First-principles data

Calculations on the Ni_Ga defect in CuAu-ordered GaAlAs2 [P-4m2] (alloy with ordered site occupancies) with HSE06 hybrid DFT yield a shortest Ni–As bond length, q = 0 of 2.38 angstrom, a magnitude of the Ni displacement from its lattice site for defect charge 0 of 0.08 angstrom, a shortest Ni–As bond length, q = -1 of 2.39 angstrom, a magnitude of the Ni displacement from its lattice site for defect charge -1 of 0.11 angstrom, a shortest Ni–As bond length, q = -2 of 2.36 angstrom and a magnitude of the Ni displacement from its lattice site for defect charge -2 of 0.06 angstrom.